Crystal	Case	Functional	Remark	Result
single Cu adatom on W(110) with Au in a quarter of its top layer	-	r²SCAN+rVV10	the added element's arrangement is assumed	distance to the closest W atom at the transition state for the easiest surface hop 2.42 Å; elevation above the unadsorbed surface's outermost atom at the activated state of the easiest hop 1.71 Å; q_Bader(TS), lowest-barrier hop 0.02 e; absolute Hirshfeld spin moment of the adatom at the saddle point of the easiest hop 0.00 μ_B
*Rh(CH2CHCH2)(CO)2 → *Rh(CH2CHCH)(CO)2 + *H over Rh(211)	-	optB88-vdW//rev-vdW-DF2	this method puts whole depositions too far uphill	Δ_rE for separately adsorbed species -0.10 eV
isolated system of one neutral carbon atom and one neutral gold atom	lowest electronic state found, head-on collision, vs. center-of-mass energy	scalar-relativistic r²SCAN	not checked against measurements	classical turning point at 1000 eV 0.4525 Å; classical turning point at 3000 eV 0.3008 Å
amorphous indium gallium zinc oxide with an atomic ratio of In:Ga:Zn = 4:1:1	In atom (bonded to 5 O; 3.54 Å from the defect) at interstitial H (charge -1; as a hydroxyl; nearest metals Ga at 2.5 Å, Zn at 2.7 Å, In at 2.7 Å, Zn at 3.1 Å and In at 3.2 Å)	r2SCAN	not checked against measurements; a learned potential made the glass; it may ionize in a larger cell; metals trap two of the electrons, and in HSE06 such forms are almost never as stable as charge +1; without the cell's charged background, about 0.2 eV higher per unit of positive charge; with the core hole its sign may differ	In 1s BE shift (initial state only) vs. mean In BE of the defect-free film -0.16 eV; initial-state In 1s core-level binding energy shift relative to the same atom in the defect-free structure 0.01 eV